Ga₄In₂S₃Te₃ (space group Cm) | r²SCAN+D3(BJ) | me*: 0.31 m₀
ilmenite CdO₃Sn (space group R3̄), +2% uniaxial strain along [11-20], other dimensions held | DFT-HSE06 | ⟨dNN⟩: 2.093 Å | d_min(Cd–first shell): 2.234 Å | maximum first-shell Cd–neighbour separation r_max: 2.522 Å
As₂MnO₆ (space group P3̄1m) | DFT-PBEsol | net magnetization: 0.56 μB/atom
HfInZr₆ (space group Amm2) | HSE12s | theoretical Eg: 0.00 eV
Co₄SnU (space group F4̄3m) | PET-OMat-S (machine-learned potential) | enthalpy of formation: -0.13 eV/atom
PtS₂Se₂W (space group Cm) | HSE06+D3(BJ) | N(E) within ~0.2 eV of EF: 0.321 states/eV per atom
Ba₃Cl₂O₅Tb₂ (space group I4/mmm), +2.4% biaxial strain in the (110) plane | DFT-HSE06 (remark: doubtful: the k-points may have missed a band edge, or a crossing of bands) | theoretical Eg: 3.66 eV
ZnGeN2 (space group R-3m) | DFT-PBEsol | mean carrier speed at the Fermi energy: 3.072 10⁵ m/s
Co₂Ta (space group Fd3̄m), -0.75% biaxial strain in the (001) plane | DFT-r2SCAN | net magnetization: 1.04 μB/atom
Cd₂HgSe₃ (space group Imm2) | DFT-r2SCAN | compression modulus: 51 GPa
FeRh₆Ta (space group P4/mmm) | mBEEF | N(E) within ~0.2 eV of EF: 0.600 states/eV per atom | spin polarisation of the electronic states near the Fermi level: 13.32 % | maximum site-projected spin moment: 3.392 Bohr magnetons
HfSe₄Sr₂ (space group I4/mmm) | DFT-r2SCAN (remark: doubtful) | me*: 0.23 m₀
C₂H₆Cl₅SeTa (space group Cmc2₁), -1% biaxial strain in the (001) plane | rVV10 (remark: doubtful) | me*: 4.17 m₀
BrClO₆Tl₂ (space group R3m) | BLYP | elastic stiffness coefficient c33: 9.92 GPa | elastic stiffness coefficient c44: 5.98 GPa | Poisson's ratio (Voigt–Reuss–Hill average): 0.298 | longitudinal acoustic velocity (polycrystalline average): 2.042 km s⁻¹ | transverse sound velocity vt of the polycrystalline aggregate: 1.096 km s⁻¹ | Debye temperature (elastic): 132.8 K
AgBaSn₆ (space group P4/mmm) | WC | V/N: 30.0 Å³/atom
C₂H₄N₄ (space group P2₁/c) | DFT (LDA) (remark: doubtful: it includes the strain energy of another functional's geometry) | enthalpy of formation: -0.21 eV/atom
Co₄NiRhRu₂ (space group P4/mmm) | DFT-PBEsol | lowest zone-center optical phonon frequency (negative if imaginary): 138.1 cm^-1
AuCuGa₂La (space group P4/nmm), -0.5% biaxial strain in the (001) plane | DFT-PBEsol | V/N: 18.8 Å³/atom
Pt₂Se₁₀Sn₂Ta (space group P3̄m1), +1.6% uniaxial strain along [1-100], other dimensions held | HSE06+D3(BJ) | N(E) within ~0.4 eV of EF: 0.158 states/eV per atom | energy relative to the unstrained structure: 2.623 meV atom⁻¹ | uniaxial tensile stress (negative in compression): 2.399 GPa
Fe₇Hf₂ (space group C2/m) | DFT-PBEsol | V/N: 13.0 Å³/atom
ThSi2-type PuSi₂ | v2-sregTM (remark: not the ground state) | N(E) within ~0.2 eV of EF: 2.258 states/eV per atom | spin polarisation of the electronic states near the Fermi level: 77.68 % | maximum site-projected spin moment: 5.084 Bohr magnetons
MoW₂ (space group Cmcm), +2.4% biaxial strain in the (001) plane | EAM (force field) | V/N: 16.3 Å³/atom
CaAg2S2 (space group P-3m1), at 20 GPa | DFT-PBEsol | energy at which optical absorption first reaches 10 per micrometre: 2.965 eV | reflectance at 589 nm: 27.66 % | n at 589 nm: 3.197 | imaginary part of the refractive index at 589 nm: 0.249 | n at 193 nm: 1.998 | imaginary part of the refractive index at 193 nm: 1.718
MgBeHg2Te4 (space group P3m1) | DFT-PBEsol | crystallographic density Dx: 6.295 g/cc | ⟨dNN⟩: 2.669 Å | a-axis lattice constant: 4.425 Å | lattice parameter c: 14.70 Å | Hg-site bond length averaged over the 4 nearest neighbours: 2.784 Å
Pd₃Pt₃Zn₂ (space group Pmmm) | DFT-PBEsol | N(E) within ~0.2 eV of EF: 1.038 states/eV per atom
Cu₃S₄V (space group I4̄2m) | DFT-r2SCAN | enthalpy of formation: -0.64 eV/atom
AsBi₄GaIn₄ (space group R3m) | PET-OMat-S (machine-learned potential) | V/N: 37.0 Å³/atom
Ba₃O₉ScTi₂ (space group P3̄m1), on the lattice of Ba3ScMn2O9 | TM | N(E) within ~0.4 eV of EF: 0.552 states/eV per atom
4Hb-S₂Ta (space group P6₃/mmc), +1.5% biaxial strain in the (0001) plane | HSE06+D3(BJ) (remark: doubtful: the cells may be in different spin or electronic states, so their differences needn't come from the stated change) | N(E) within ~0.4 eV of EF: 0.423 states/eV per atom
Cu₇Fe (space group Fm3̄m) | HISS (remark: not the ground state) | theoretical Eg: 0.00 eV
C8H12O4 (space group P-1) | r²SCAN+D3(BJ)-ATM (remark: doubtful) | hole eff. mass (directional harmonic avg.): 2.487 m₀
PtMoO4 (space group P-1) | MS-PBEl | N(E) within ~0.4 eV of EF: 0.297 states/eV per atom